TiC (Fm-3m), Si dopant on a Ti site, chemical potentials bounded by the elemental phases or spontaneous vacancy formation, competing compounds not considered
functional: PBEsol on r2SCAN geometries
remark: not checked against measurements
solution energy (Ti-rich, Si from bulk Si): 2.93 eV
solution energy (C-rich, Si from bulk Si): 2.26 eV

HfO2 (Pca2_1), diffusion of Hf-site Ti via Hf vacancies, path: the lowest for long-range travel along one line, charge -4
functional: r²SCAN
remark: not checked against measurements
migration barrier: 2.44 eV

gas-phase reaction Ti(NiPr2)(OMe)3 → TiH(OMe)3 + iPrN=CMe2
functional: transition-state theory on ωB97M-V//PBE0-D3(BJ)
remark: not checked against measurements
log10 of the high-pressure rate constant in s⁻¹ (200 °C): -6.5
log10 of the high-pressure rate constant in s⁻¹ (300 °C): -3.1
log10 of the high-pressure rate constant in s⁻¹ (400 °C): -0.6

a shorted capacitor of wurtzite AlN (0001) between SrO-ended SrNbO3(001) electrodes, 8 cation planes thick, cubic perovskite SrNbO3 strained to fit the film, abrupt single-domain model, at the interface that the polarization points away from
functional: r2SCAN+rVV10
remark: not checked against measurements; the electrode is strained by up to 5.7%; an electrode reconstructed
areal density of contacts from the film's N to the electrode's Sr: 17.3 per nm²
shortest length of contacts from the film's N to the electrode's Sr: 2.47 Å
mean length of contacts from the film's N to the electrode's Sr: 2.64 Å
areal density of contacts from the film's Al to the electrode's Sr: 20.0 per nm²
shortest length of contacts from the film's Al to the electrode's Sr: 2.82 Å
mean length of contacts from the film's Al to the electrode's Sr: 3.24 Å

Fd-3m Si with [Al_Si] = 1.5×10²¹ cm⁻³ (3.12% of lattice sites), periodic neutral impurities, r2SCAN lattice of the undoped host, spin-orbit coupling neglected
functional: HSE06 on r2SCAN geometries
remark: not checked against measurements
Fermi level below the valence band edge (undoped host with as many holes in jellium): 0.397 eV

Si self-diffusion along the Σ5 (210)[001] symmetric tilt grain boundary in diamond-cubic Si, defect charge state 0
functional: DD-PBE0
remark: not checked against measurements
formation energy of the Si vacancy: 2.02 eV
formation energy of the Si self-interstitial: 2.57 eV

the gas-phase reaction AlMe3(NCMe) → AlMe3 + MeCN, NCMe: acetonitrile
functional: a collision-limit estimate on ωB97M-V//PBE0-D3(BJ)
remark: not checked against measurements
log10 of an upper bound on the high-pressure rate constant in s⁻¹ (200 °C): 10.1
log10 of an upper bound on the high-pressure rate constant in s⁻¹ (300 °C): 11.4
log10 of an upper bound on the high-pressure rate constant in s⁻¹ (400 °C): 12.3

H-covered Si(001)-2×1, with one Ge atom just under the site, reaction SiH4(g) + H* → SiH3* + H2(g) (exchange with a surface group; the molecule's Si atom gives one of its own H atoms to the leaving group, and takes the surface's) at a surface Si atom, 2.36 nm² cell
functional: ωB97M-V//r2SCAN+rVV10 with a CCSD(T) cluster correction
remark: not checked against measurements; a lower path may exist
activation barrier (from the adsorbed state): 2.63 eV
transition-state energy (relative to the separated reactants): 2.36 eV
reverse barrier (from the adsorbed products): 2.54 eV
overall barrier (largest rise from any state to a later one, desorption included): 2.63 eV

a-Al2O3-coated a-InGaZnO4, Al atom (bonded to 4 O at 1.74 to 1.81 Å; 3.0 Å from the defect's centre; 1.3 Å into the amorphous Al2O3 from the interface) at an O vacancy (charge +2; 2.0 Å into the amorphous Al2O3 from the interface) in a stack
functional: HSE06 ΔSCF
remark: atoms' shifts narrowly missed their lab check; one small model of the interface; includes a wider rearrangement of the stack; the frozen core made Al's shifts 12% off in test molecules; not converged with the cell's size
core-level Al 2p binding-energy shift (relative to the same atom without the defect): 0.66 eV

P42/nmc-phase ZrO2 whose cation sites are 3.12% Zn and whose O sites are 1.56% vacant, the vacancies compensating the dopant, lattice-matched to the polar phase's (111) plane under +2% biaxial strain, own minimum-energy orientation, cation disorder from a single Zr31ZnO63 SQS
functional: GGA-PBEsol
remark: not checked against measurements; the tetragonal cell is distorted, and is tetragonal only on average
mean optical permittivity: 5.44

the gas-phase reaction Si(NMe2)3(O2CH) → SiH(NMe2)3 + CO2
functional: PBE0-D3(BJ)
remark: not checked against measurements
activation enthalpy at 298 K (one step): 211.3 kJ/mol
activation entropy at 298 K and 1 bar (one step): -12 J/(mol K)

the gas-phase dissociation InCl3(NCMe) → InCl2(NCMe) + Cl, NCMe: acetonitrile
functional: ωB97M-V//ωB97X-D3(BJ)
remark: not checked against measurements
bond dissociation energy at 0 K: 4.00 eV

amorphous Al2O3, reaction Al-O + H2 → Al-H + H-O of one molecule with one Al-O bond, at one 1.79 Å bond picked as typical, with the attacked Al bonded to 5 O, and the leaving O to 3 Al at angles of 121° and 129° to the bond
functional: r2SCAN+rVV10
remark: barely checked against measurements; a learned potential made the glass; probably about 0.2 eV too low, to judge by coupled cluster on molecules; the search is unsure in glasses with a metal; includes the molecule's move from another atom, where it may react more easily; the attacked bond doesn't fully break; a higher saddle may lie on the way
activation barrier (from the molecule's lowest state beside the bond): 1.65 eV

interstitial H in amorphous InGaZnO4 of low density (5.53 g/cm³), 168-atom sample no. 1
functional: r²SCAN
remark: a learned potential made the glass; not checked against measurements
mean energy over all O sites, relative to the most stable form found (charge +1): 0.69 eV
standard deviation of the energy over all O sites (charge +1): 0.42 eV

Al at the Σ9 (221)[1-10] symmetric tilt grain boundary in bcc Mo, substituting for Mo, 3.36 solute atoms per nm²
functional: LAK + Landauer transport
remark: the same calculation in r2SCAN missed its lab check on pure metals' clean boundaries; may not be converged
specific resistance added to the clean boundary's: 0.313 fΩ m²
specific resistance: 1.26 fΩ m²
mean electron reflection probability: 59.1 %
Landauer conductance per area: 0.4702 ×10¹⁵ S/m²

amorphous Si3N4 film surface with NH2 and NH site densities of 4.3 and 4.3 nm⁻², respectively, reaction [CH3O3S]* + Mo(CO)6 → [CH3O3S]Mo(CO)5* + CO at a full inhibitor layer of methanesulfonic acid (bound by MeSO3H + NH2* → CH3SO3* + NH3; 3.4 per nm²), less one molecule per cell,, 1.16 nm² surface unit cell, gas-phase pressure of 10 Pa
functional: transition-state theory on HSE06-D3(BJ)//r2SCAN+rVV10
remark: not checked against measurements; its edge-sharing tetrahedra may be unusually reactive; one patch of a glass that a learned potential made; the slab has a lower form; with estimated vibrations
Arrhenius activation energy of the reaction from the adsorbed state (250 °C): 1.65 eV
log10 of the rate constant of the reaction from the adsorbed state in s⁻¹ (250 °C): -3.1
log10 of the reverse rate constant in s⁻¹ (250 °C): 9.8
log10 of the reaction probability per collision (250 °C): -13.1

amorphous In-Ga-O with In:Ga = 1:5, O atom (bonded to 3 Ga; 2.89 Å from the defect) at interstitial H (charge -1; as a hydroxyl; nearest metals Ga at 2.5 Å, Ga at 2.5 Å, Ga at 2.7 Å, Ga at 3.0 Å and Ga at 3.1 Å)
functional: r²SCAN
remark: not checked against measurements; a learned potential made the glass; metals trap two of the electrons, and in HSE06 such forms are almost never as stable as charge +1; includes a lasting rearrangement of the glass; without the cell's charged background, about 0.2 eV higher per unit of positive charge; with the core hole its sign may differ
initial-state O 1s binding-energy shift (relative to its element's mean in the defect-free film): 0.00 eV
initial-state O 1s binding-energy shift (relative to the same atom without the defect): -0.03 eV

the gas-phase insertion WCl5 + SiH2 → W(SiH2Cl)Cl4
functional: ωB97X-D3(BJ)
remark: the bond is only partly broken in the product
Hirshfeld charge on the W in the product: 0.35 e
Hirshfeld charge on the Si in the product: 0.25 e

an isolated pair of neutral Tc and Ta atoms, lowest electronic state found, the interaction energy over the bare nuclei's repulsion
functional: scalar-relativistic r2SCAN
remark: not checked against measurements
screening function (0.35 Å apart): 0.0811
screening function (0.4 Å apart): 0.0634
screening function (0.45 Å apart): 0.0498
screening function (0.5 Å apart): 0.0389
screening function (0.6 Å apart): 0.0246
screening function (0.7 Å apart): 0.0163

wurtzite ZnO (P63mc), interstitial O, charge +1, spin 1/2, about C1 symmetry, nucleus: Zn with 4 O at 1.92 to 2.10 Å, 2.1 Å from the atom with the most spin
functional: DD-PBE0 on HSE06 geometries
remark: the isotropic part lacks core polarization
isotropic ⁶⁷Zn hyperfine coupling a: -10.6 MHz
axial ⁶⁷Zn hyperfine coupling b (A∥ = a + 2b): 2.75 MHz

heavily doped Ge (Fd-3m) with In substituting for 0.463% of the host atoms (2.0×10²⁰ cm⁻³), periodically repeated neutral dopants, lattice constants fixed at the undoped r2SCAN values, no SOC, L-point conduction band edge
functional: LAK on r2SCAN geometries
remark: not checked against measurements
shift on doping of the lowest level into which the conduction band edge splits: 0.011 eV
spectral weight of the lowest level into which the conduction band edge splits: 75 %
shift on doping of the second-lowest level into which the conduction band edge splits: 0.054 eV
spectral weight of the second-lowest level into which the conduction band edge splits: 24 %

adsorbed cyclo-CH2CH2CH2CHCHCH on the (211) surface of iridium
functional: rev-vdW-DF2
shortest bond from adsorbate C to surface Ir: 2.12 Å
longest C-C bond length within the adsorbate: 1.53 Å

thermal ALD of NiSi2 on Si-terminated NiSi2(111) from Ni(tmeda)Cl2, then SiCl4, then H2, doses: 10 Pa for 2 s then 100 Pa for 10 s then 100 Pa for 10 s, with 5 s purges, tmeda: tetramethylethylenediamine
functional: a mean-field microkinetic model on optB88-vdW//rev-vdW-DF2 (worse than guessing on published processes)
remark: this model missed its lab check; growth from the precursor alone may be false; the model has no sink for the precursor's carbon, so any that stays limits growth; some by-products' volatility is assumed; saturation is unsure, as dense layers rebuild the surface; self-limited growth, off the film's composition; not yet steady
net Ni growth per cycle (300 °C): 0.41 atoms/nm²
net Si growth per cycle (300 °C): 0.00 atoms/nm²

amorphous In-Zn-O with In:Zn = 1:3, O atom (bonded to 2 In and 2 Zn at 1.98 to 2.18 Å), quenched sample no. 2, free of defects
functional: HSE06 on r2SCAN geometries
remark: such values missed their lab check; a learned potential made the glass
quadrupole coupling C_Q of ¹⁷O: 3.37 MHz